Computed values

When the reaction Mo(CO)6 → MoC6O6* (in which the surface's Si-O bond parts) on dried amorphous SiO2, with strained, exposed Si and 1.4 free OH per nm² (1.45 nm² cell) is calculated with ωB97M-V//r2SCAN+rVV10 (remark: not checked against measurements; one patch of a glass that a learned potential made; the slab has a lower form), the reaction energy with the products still adsorbed, referenced to the separated reactants is -0.12 eV. We ran optB88-vdW//rev-vdW-DF2 on the elementary step *NH → *H + *N on the Al-terminated (001) surface of θ-phase CuAl2 (remark: not checked against measurements) and found that its reaction energy for separately adsorbed reactants and products is 0.46 eV. When the dissociation of adsorbed SiH into adsorbed H and Si on Rh(111) with 7.0 preadsorbed SiCl per nm² (surface cell area 1.01 nm²) is calculated with r2SCAN+rVV10//rev-vdW-DF2 (remark: not checked against measurements; the slab's lower magnetic state isn't used), the reaction energy for separately adsorbed reactants and products is 0.02 eV. We ran r2SCAN+rVV10//rev-vdW-DF2 on the reaction Al(C2H5)(acac)* → Al(C2H5)* + acac* on Al/Co-terminated CoAl(110) (acac: acetylacetonate) (remark: this method puts whole depositions too far uphill; the program warned about an electronic state; the slab's lower magnetic state isn't used) and found that its reaction energy for separately adsorbed reactants and products is 0.40 eV. We ran RPBE//rev-vdW-DF2 on the reaction CH3NC(CH3)NC* + O* → CH2NC(CH3)NC* + OH* on Ir(111) (remark: not checked against measurements) and found that its reaction energy for separately adsorbed reactants and products is -0.02 eV. When the reaction O-[C4H11Si]* + MoCl5 → O-MoCl4* + [C4H11Si]Cl at a full inhibitor layer of butylsilane (bound by SiH3(nBu) + H* → SiC4H11* + H2; 2.7 per nm²) on amorphous Al2O3 with 7.2 OH per 100 Å² of surface (1.11 nm² supercell) is calculated with optB88-vdW//r2SCAN+rVV10 (remark: not checked against measurements; one patch of a glass that a learned potential made; the separated products may be too high; the slab has a lower form), the reaction energy from the separated reactants to the separated products is -0.20 eV. We ran rev-vdW-DF2 on the reaction CH3C(O)O* + O* → CH2C(O)O* + OH* on Ru(0001) (remark: not checked against measurements) and found that its reaction energy for separately adsorbed reactants and products is 0.76 eV. When the reaction BH2* → BH* + H* (decomposition of an adsorbed fragment; the group's H moves to a surface Si atom that is three or more bonds from its site, and its B atom bonds to a surface Si atom that is two bonds from its site) at the two atoms of one dimer (Si-BH2 and Si-H) on otherwise clean Si(001)-2×1, strained by −3.0% in its plane (2.22 nm² cell) is calculated with rev-vdW-DF2//r2SCAN+rVV10 (remark: not checked against measurements; the surface rearranged as it relaxed), the ΔE_rxn, product at the best site found is -0.63 eV. When dissociation of adsorbed CH3CH2CH2 into CH3CH2CH* and H* on Si-terminated Mo3Si(110) is calculated with optB88-vdW//rev-vdW-DF2 (remark: not checked against measurements), the reaction energy for separately adsorbed reactants and products is 0.74 eV. When C2H4_ad → 2 CH2_ad on Pt(111) is calculated with RPBE//rev-vdW-DF2 (remark: not checked against measurements), the reaction energy for separately adsorbed reactants and products is 0.70 eV. We ran rev-vdW-DF2 on CCHCHCHCHC* → CHCHCHC* + CHC* on Si-terminated C54-TiSi2(111) (remark: not checked against measurements; the surface itself rearranges) and found that its reaction energy for separately adsorbed reactants and products is 0.27 eV. We ran RPBE//rev-vdW-DF2 on the reaction CO* → C* + O* on Si-terminated CoSi2(111) precovered with 3.6 CO per nm² (surface cell area 1.12 nm²) (remark: not checked against measurements) and found that its reaction energy for separately adsorbed reactants and products is 1.92 eV. When the reaction CoCp2 → Co(C5H5)* + C5H5* (CoCp2 = bis(cyclopentadienyl)cobalt) on Co(0001) (clean surface) (0.84 nm² supercell) is calculated with rev-vdW-DF2//r2SCAN+rVV10 (remark: not checked against measurements), the reaction energy with the products still adsorbed, referenced to the separated reactants is -2.77 eV. When dissociation of adsorbed AlHCl2 into AlHCl* and Cl* on Al-terminated Al3Ta(110) is calculated with RPBE//rev-vdW-DF2 (remark: this method puts whole depositions too far uphill), the reaction energy for separately adsorbed reactants and products is 0.47 eV. When the reaction H2* → 2 H* on Si-terminated tetragonal MoSi2(112) precovered with 16.9 F per nm² (surface cell area 1.24 nm²) is calculated with r2SCAN+rVV10//rev-vdW-DF2 (remark: not checked against measurements; the surface itself rearranges; may include a further rebuilding of the surface), the reaction energy for separately adsorbed reactants and products is -0.14 eV. When the reaction SiOCH(CH2N(CH3)2)(CH3)* → dmap* + Si* on Ni-terminated δ-Ni2Si(100) (axes b < a < c) (dmap: 1-dimethylamino-2-propoxide) is calculated with r2SCAN+rVV10//rev-vdW-DF2 (remark: not checked against measurements; the surface itself rearranges), the reaction energy for separately adsorbed reactants and products is 0.38 eV.